DFT results

With r2SCAN+rVV10, we obtain for tetragonal titanium aluminide (110)/tetragonal MnIr(112) a work of separation of 4.23 J/m², a shortest distance across of 2.36 Å and a contact potential of -0.11 eV. With r2SCAN+rVV10, we obtain for F-43m BAs(110) on Fd-3m MgRh2O4(110) a work of separation of 2.46 J/m², a shortest distance across of 1.39 Å and an interface dipole of 0.23 eV. Calculations on orthorhombic thorium disulfide (001)/orthorhombic RuGa₂(010) with r2SCAN+rVV10 yield a work of separation of 1.46 J/m², a shortest distance across of 2.35 Å and an interface dipole of -1.15 eV. Calculations on tetragonal BaCu₂O₂(001)/orthorhombic praseodymium scandate (101) with r2SCAN+rVV10 yield a work of separation of 2.24 J/m², a shortest distance across of 1.91 Å and an interface dipole of -0.05 eV. With r2SCAN+rVV10, we obtain for Pt₃Sn(111)/polar orthorhombic hafnia-structured zirconia(110) (remark: this method failed a lab check: a work of adhesion's change between two substrates) a work of separation of 1.50 J/m², a work of adhesion (at most twice the metal's surface energy) of 1.50 J/m² and a contact angle of 97 degrees. With r2SCAN+rVV10, we obtain for rhombohedral bismuth(0001)/gallium selenide (0001) [P6₃/mmc] (remark: this method failed a lab check: work of separation) a work of separation of 0.23 J/m². With r2SCAN+rVV10, we obtain for trigonal titanium ditelluride (0001)/orthorhombic Cu₃Sn(001) a work of separation of 0.57 J/m², a shortest distance across of 2.73 Å and a contact potential of 0.50 eV. With r2SCAN+rVV10, we obtain for P-3m1 SrZn2P2(10-11) on P63mc GaN(10-10) a work of separation of 1.12 J/m², a shortest distance across of 1.96 Å and an interface dipole of -0.85 eV. With r2SCAN+rVV10, we obtain for P6222 NbSi2(0001) on P63/mmc K3As(0001) (remark: this method failed a lab check: work of separation) a work of separation of 0.72 J/m². Calculations on I-42d AgAlTe2(110) on Pca21 ZrO2(110) with r2SCAN+rVV10 yield a work of separation of 1.00 J/m², a shortest distance across of 1.75 Å and an interface dipole of 1.86 eV. With r2SCAN+rVV10, we obtain for cubic niobium-germanium(100)/monoclinic lanthanum oxyorthosilicate (100) (remark: this method failed a lab check: work of separation) a work of separation of 1.86 J/m². Calculations on rhombohedral Pd₂₀Te₇(01-12)/cubic indium antimonide (110) with r2SCAN+rVV10 (remark: this method failed a lab check: work of separation) yield a work of separation of 1.59 J/m².